## Ga2O3 (space group C2/m), β-gallia-type structure, axes b < c < a, β = 104°, in tension along [010], other stresses relaxed
r2SCAN results
remark: past the first instability in r2SCAN
distance between the Ga-O neighbours that the load stretches most (at 10% tensile strain): 2.235 Å
distance between the Ga-O neighbours that the load stretches most (at 12.5% tensile strain): 2.286 Å
distance between the Ga-O neighbours that the load stretches most (at 15% tensile strain): 2.342 Å
distance between the Ga-O neighbours that the load stretches most (at 17.5% tensile strain): 2.416 Å
distance between the Ga-O neighbours that the load stretches most (at 18.8% tensile strain): 2.452 Å
distance between the Ga-O neighbours that the load stretches most (at 20% tensile strain): 2.492 Å